Calculated properties

[DFT-r2SCAN] KGdP4O12 [P21/c]: magnetic moment per atom = 0.39 μ_B/atom
[DFT-r2SCAN] Ag2CrO5 [C2/c, #15]: magnetic moment per atom = 0.00 μ_B/atom
[r2SCAN+rVV10] RbNiNpS3 [P21/m, #11]: magnetic moment per atom = 0.00 μ_B/atom
[DFT-r2SCAN] Ce3PuO8 [R-3m, #166]: magnetic moment per atom = 0.00 μ_B/atom